Mg2Y3Ag (space group P4/mmm) by DFT (r2SCAN) -> D(E) averaged from about 0.2 eV below to about 0.2 eV above E_F 0.894 states/eV per atom, isotropically averaged Drude plasma energy 3.318 eV, bare in-plane plasma frequency ω_p,ab 3.340 eV, intraband plasma energy for polarisation parallel to the c axis 3.274 eV, ρ_0λ averaged over transport directions 15.84 10⁻¹⁶ Ω m², basal-plane ρλ 15.58 10⁻¹⁶ Ω m²
CaZrCu₂ (space group P4/mmm) by hybrid DFT (HSE06) -> D(E) averaged from about 0.2 eV below to about 0.2 eV above E_F 0.820 states/eV per atom
Ni₂PdSn (space group Cmcm), using the Ni₂AuSn cell parameters by rSCAN -> D(E) averaged from about 0.2 eV below to about 0.2 eV above E_F 0.630 states/eV per atom
Sc2ZnIn (space group Fm-3m), on the lattice of Sc2ZnAl by LAK -> D(E) averaged from about 0.2 eV below to about 0.2 eV above E_F 0.647 states/eV per atom, Fermi velocity averaged over the Fermi surface 3.288 10⁵ m/s